First-principles data

monoclinic Sn6SSe2Te3 [C2/m, No. 12] / DFT-PBEsol / formation energy: -0.4 eV atom⁻¹
orthorhombic Rh2Sn3Pb [Fmm2, No. 42] / optB86b-vdW / formation energy: -0.3 eV atom⁻¹
orthorhombic VCrRh10 [Imm2, No. 44] / DFT-HSE06 (remark: doubtful: it includes the strain energy of another functional's geometry) / formation energy: -0.1 eV atom⁻¹
Al2PoTe2 [Imm2] / DFT-PBEsol / formation energy: -0.3 eV atom⁻¹